Simulation summary

| crystal | symmetry | case | method | remark | result | experiment |
|---|---|---|---|---|---|---|
| GeSb₂S₄ | - | two-dimensional crystal | PBE | doubtful | electron affinity (EA) 5.99 eV | - |
| chalcopyrite silver aluminium selenide | I4̄2d | (110) in-plane biaxial strain of -3% | PBE | - | E_strained − E_unstrained 11.96 meV per atom; average in-plane stress (tensile positive) -2.490 GPa | - |
| K₂OsCl₄Br₂ | Imm2 | at a pressure of 0.5 GPa | PBEsol | - | volume 26.0 A^3/atom | - |
| InGa2NAs2 | P3m1 | - | PBE | - | elastic stiffness coefficient c33 142.7 GPa; elastic stiffness coefficient c44 29.24 GPa; ν_H 0.388; theoretical Vickers hardness (H_v, empirical model) 2.368 GPa | - |
| Cs2SeBr6 | Fm-3m | +1% biaxial strain in the (001) plane, other dimensions held | PBE | - | E_strained − E_unstrained 0.806 meV per atom; average in-plane stress (tensile positive) 0.292 GPa | - |
| In₂AlP₂As | Imm2 | [010] axis strained uniaxially by -3% | PBEsol | doubtful | static relative permittivity 13.4 | - |
| ZrHf3O8 | C222 | +2% biaxial strain in the (010) plane, other dimensions held | PBEsol | doubtful | hole eff. mass (directional harmonic avg.) 1.753 m_e; E_strained − E_unstrained 14.84 meV per atom | - |
| SnGe₄STe₄ | R3m | (112̄0) in-plane biaxial strain of +1.5% | rev-vdW-DF2 | - | electron effective mass 0.30 m_e | - |
| Nb₄AsP₃ | C2 | - | PET-MAD-S 1.6 (machine-learned potential) | - | volume 16.4 A^3/atom | - |
| HfSiC₂ | P3m1 | - | PET-OMat-S+D3(BJ) (machine-learned potential) | - | formation energy per atom -0.12 eV per atom | - |
| 1T-hafnium diselenide | P3̄m1 | (0001) in-plane biaxial strain of +0.8% | PBE+D3(BJ) | - | strain component in the direction normal to (0001) -0.312 % | - |
| Al₂PAs | R3m | - | PBEsol | - | static relative permittivity 11.0 | - |
| Mg10GeBi | C2 | +2.4% biaxial strain in the (001) plane | PBE | - | a-axis length 11.26 Å; unit-cell edge length b 5.620 Å; lattice parameter c 9.435 Å; crystal density 3.100 g/cc; mean nearest-neighbour (NN) spacing 3.059 Å; minimum first-shell coordination distance d_min of Bi 3.204 Å | - |
| Sn₃As₂ | Pn3̄m | using the Zn₃As₂ cell parameters | LDA | - | D(E) averaged from about 0.2 eV below to about 0.2 eV above E_F 0.305 states/eV per atom | - |
| Mn₃AuZn₂ | Cmmm | [001] axis strained uniaxially by +1.6% | PBEsol | - | volume 13.8 A^3/atom | - |
| InSc₃N₄ | I4/mmm | using the YSc₃N₄ cell parameters | PBEsol | doubtful | hole eff. mass (directional harmonic avg.) 0.512 m_e | - |
| SiGe | P6₃mc | (0001) in-plane biaxial strain of -1.5% | GFN1-xTB (tight binding) | - | lowest q = 0 optical phonon frequency ν_opt (minus sign if imaginary) 45.23 cm⁻¹ | - |
| zinc blende gallium(III) nitride | - | at a pressure of 8 GPa | PBEsol | - | a-axis length 4.438 Å; crystal density 6.361 g/cc; mean nearest-neighbour (NN) spacing 1.922 Å; minimum first-shell coordination distance d_min of Ga 1.922 Å; longest Ga–X distance (X = first-shell neighbor) 1.922 Å; volume strain ε_V -3.821 % | GaN (zincblende, F-43m) at ambient pressure: a = 4.5 Å (298 K), density = 6.095 g/cm³ |
| Fe₂CoPd | P4/mmm | [100] axis strained uniaxially by -0.8% | RPBE | - | D(E) averaged from about 0.2 eV below to about 0.2 eV above E_F 0.627 states/eV per atom; average Fermi velocity 3.717 10⁵ m/s; spin polarization near E_F -56.38 %; largest atomic spin magnetic moment 3.001 μB; E_strained − E_unstrained 0.611 meV per atom; stress along the uniaxial loading direction (positive for tension) -1.346 GPa | - |
| Nd₂NiAs₂ | P6₃/mmc | - | PBE | - | volume 22.8 A^3/atom | - |
| Ru₃PtRh₂ | P3m1 | -3% (0001) biaxial strain, out-of-plane dimension fixed | LDA | doubtful | E_strained − E_unstrained 67.55 meV per atom | - |
| SnTi₃Te₈ | P4̄ | - | PBEsol | without LO-TO splitting | highest-frequency Γ mode without LO–TO splitting 273 cm⁻¹ | - |
| Li2MnTiF8 | I-4 | - | PBE+U | - | formation energy per atom -3.33 eV per atom | - |
| VPtSSe3 | P3m1 | +0.8% biaxial strain in the (0001) plane | PBE+D3(BJ) | - | D(E) averaged from about 0.2 eV below to about 0.2 eV above E_F 0.396 states/eV per atom; spin polarization near E_F 75.90 %; largest atomic spin magnetic moment 1.302 μB; E_strained − E_unstrained 1.046 meV per atom; average in-plane stress (tensile positive) 1.176 GPa | - |
| SnGe2SiO8 | C2/m | -3% biaxial strain in the (001) plane | LDA | - | longest Sn–X distance (X = first-shell neighbor) 2.018 Å; strain component in the direction normal to (001) 3.246 % | - |
| LuPb₂AsO₆ | P4/mmm | - | SevenNet-0 (machine-learned potential) | - | volume 13.8 A^3/atom | - |
| NbW₂MoSi₈ | P2/m | (010) in-plane biaxial strain of -0.5% | LDA | - | longest Mo–X distance (X = first-shell neighbor) 2.610 Å; strain component in the direction normal to (010) 0.361 % | - |
| Sn₂PbSi | R3m | - | r2SCAN+D3(BJ) | - | D(E) averaged from about 0.2 eV below to about 0.2 eV above E_F 0.090 states/eV per atom | - |
| L12 La₃In | - | (110) in-plane biaxial strain of +2% | PBE | - | D(E) averaged from about 0.2 eV below to about 0.2 eV above E_F 1.483 states/eV per atom; E_strained − E_unstrained 5.535 meV per atom; average in-plane stress (tensile positive) 1.324 GPa | - |
| AgNi₂Sn | F4̄3m | - | MACE-MPA-0 (machine-learned potential) | - | elastic stiffness coefficient c11 101.3 GPa; elastic stiffness coefficient c12 131.0 GPa; elastic stiffness coefficient c44 48.02 GPa | - |
| MgZnO2 | R-3m | - | PBEsol+U | - | lowest q = 0 optical phonon frequency ν_opt (minus sign if imaginary) 166.9 cm⁻¹; mean electronic dielectric constant ε_∞ 4.047 | - |
| V₂CoIrSi₈ | R3m | - | PBEsol | - | formation energy per atom -0.35 eV per atom | - |